rhombohedral InGa3AlP5 (space group R3m), neutral In-on-P antisite (InP) (site 3 of 5), calculated in a cell of 40 atoms / r2SCAN+D3(BJ)-ATM (remark: doubtful) / cell spin magnetic moment: 0.222 μB / largest local magnetic moment (spin contribution): 0.018 μB
W4S3O5, 2D form / DFT-PBE (remark: doubtful) / conduction band minimum below the vacuum level: 3.77 eV
WMoSe4, 2D form / DFT-PBEsol / conduction band minimum below the vacuum level: 3.71 eV
AlBN2 (space group P3m1), Si substituting for B, 1 in 9 / DFT-PBEsol / unit cell dimension a: 2.870 Å / unit-cell edge length c: 4.711 Å / average distance from the dopant site to its nearest neighbor: 1.775 Å / relative variation of the volume per atom: 2.363 %
sphalerite zinc telluride / DFT-PBE / computed bandgap energy: 1.12 eV [observed: band gap = 2.28 eV (cubic, 300 K, direct)]
tetragonal Zr2AlN3 (space group I4/mmm), (001) slab, 20.0 Å thick layer / DFT-PBEsol / workfunction: 2.41 eV
rhombohedral MgHgSe2 (space group R3m) / DFT-PBE / unit cell dimension a: 4.351 Å / unit-cell edge length c: 21.07 Å
orthorhombic titanium (space group Cmmm), biaxially strained by +3% in the (10-10) plane / r2SCAN+D3(BJ) / N(E) within ~0.4 eV of EF: 1.020 states/eV per atom
trigonal HfOTe (space group P3m1), (11-20) slab, 3.5 Å thick layer / DFT-PBEsol / average distance from each atom to its closest neighbor: 2.200 Å / slab thickness between the outermost nuclei: 3.356 Å / shortest interatomic distance d_min: 1.923 Å
tetragonal titanium orthosilicate (space group I4_1md) / PBE+U / computed widest band gap in the vicinity of the Fermi level: 1.600 eV / computed gap between the highest occupied and lowest unoccupied levels: 1.600 eV
alpha-magnesium chloride, 2D form, 3L / PBE+D3(BJ) / average electron effective mass: 0.37 m_0
CsGeI3 (space group R3m), neutral Cs vacancy, 45-atom cell, from the pure elements / DFT-r2SCAN / energy of formation: 4.06 eV
WSSe, neutral W vacancy (VW) in a sheet, calculated in a cell of 36 atoms / DFT-PBE (remark: doubtful) / ionization potential (IP): 4.85 eV
4H-silver, (0001) slab, 16.4 Å thick layer / r2SCAN+D3(BJ) / computed bandgap energy: 0.00 eV [observed: bulk Ag (phase not stated): band gap = 0 eV (a metal, no gap)]
monoclinic WMoS2Se2 (space group Cm), 2D form, 3L / DFT (LDA) / cleavage energy: 0.32 J/m^2
CsCl-type ZrRu, (110) slab, 18.3 Å thick layer / DFT (LDA) / N(E) within ~0.2 eV of EF: 0.530 states/eV per atom